First-principles data

Q: What does GGA-PBE give for AlGaN2 (space group P3m1) (+2.4% biaxial strain in the (0001) plane)?
A: The lattice strain perpendicular to the (0001) planes is -0.902 %.

Q: What does GGA-PBEsol give for TiV2RuO6 (space group R3) (-0.5% biaxial strain in the (0001) plane)?
A: The lattice strain perpendicular to the (0001) planes is 0.602 %.

Task: estimate the GGA-PBE result for AlGa2N4Sc (space group P3m1) (+3.6% biaxial strain in the (0001) plane).
Answer: lattice strain perpendicular to the (0001) planes -2.575 %

Task: estimate the GGA-PBEsol result for FLaMg2Te3 (space group P-6m2) (+2.4% biaxial strain in the (0001) plane).
Answer: lattice strain perpendicular to the (0001) planes -1.589 %

Q: What does r²SCAN give for Zr3Ge3N8 (space group R3) (-2% biaxial strain in the (0001) plane)?
A: The lattice strain perpendicular to the (0001) planes is 0.929 %.

Q: What does GGA-PBEsol give for Cu6IrRh (space group P-6m2) (+2.4% biaxial strain in the (0001) plane)?
A: The lattice strain perpendicular to the (0001) planes is -1.831 %.

Q: What does rev-vdW-DF2 give for Mo2STe3 (space group P-3m1) (-2.25% biaxial strain in the (0001) plane)?
A: The lattice strain perpendicular to the (0001) planes is 1.052 %.

Q: What does GGA-PBE give for 2H delafossite copper indium oxide (+1.2% biaxial strain in the (0001) plane)?
A: The lattice strain perpendicular to the (0001) planes is -0.733 %.